Computed values

crystal	space group	case	method	remark	net magnetic moment of the simulation cell (spin only) [μB]	largest local magnetic moment (spin contribution) [μB]
B-vanadia	C2/c, no. 15	oxygen-site carbon (site 1 of 3), 10% C doping	PBEsol	doubtful: the moment doesn't fit the electron count, so bands are partly filled on this k-mesh	1.879	0.709